revPBE+D3 run on Ba2GdNbO6 (I4/m) finished: magnetic moment = 0.70 Bohr magnetons per atom
vdW-DF-cx run on CuCd(SeO3)2 (P2_1/c) (remark: in its own antiferromagnetic order) finished: magnetic moment = 0.00 Bohr magnetons per atom
BLYP run on Ni2SiO4 (Fd-3m) (remark: in its own antiferromagnetic order) finished: magnetic moment = 0.00 Bohr magnetons per atom
vdW-DF2 run on VOCl (Pmmn) (remark: in its own antiferromagnetic order) finished: magnetic moment = 0.00 Bohr magnetons per atom
B3LYP run on TiB (Pnma) finished: magnetic moment = 0.00 Bohr magnetons per atom
RPBE run on C15 ZrCr2 finished: magnetic moment = 0.00 Bohr magnetons per atom
r2SCAN+U run on BaCoF4 (Cmc21) (remark: in its own antiferromagnetic order) finished: magnetic moment = 0.00 Bohr magnetons per atom
r2SCAN+D4 run on V4O7 (P-1) finished: magnetic moment = 0.55 Bohr magnetons per atom